In2Ag2Te3Se (Fmm2, orthorhombic)
functional: GGA-PBEsol
heat of formation: -0.2 eV/atom

VTa4TiC4 (C2/m, monoclinic)
functional: LAK
remark: doubtful: it includes the strain energy of another functional's geometry
heat of formation: -0.7 eV/atom

PbSn3S4 (Pm-3m, cubic)
functional: WC
remark: doubtful: it includes the strain energy of another functional's geometry
heat of formation: -0.5 eV/atom

L11 PtCu (R-3m)
functional: GGA-PBE
remark: doubtful: it includes the strain energy of another functional's geometry
heat of formation: -0.1 eV/atom

MoW3Si8 (Immm, orthorhombic)
functional: GGA-PBE
heat of formation: -0.4 eV/atom

AlIn2AsSb2 (Cm, monoclinic)
functional: revPBE
remark: doubtful: it includes the strain energy of another functional's geometry
heat of formation: -0.2 eV/atom

GaTiO3 (R3c, rhombohedral)
functional: GGA-PBEsol
heat of formation: -2.3 eV/atom

cadmium metatantalate (CdTa2O6) (C2/m, monoclinic)
functional: optB88-vdW
heat of formation: -2.9 eV/atom